C at the Σ5(001) twist GB in fcc Rh, 1.38 at/nm² of solute by RPBE (remark: the same calculation in r2SCAN missed its lab check) => minimum segregation energy over all sites, relative to the most stable bulk Rh site (negative if bound) -0.46 eV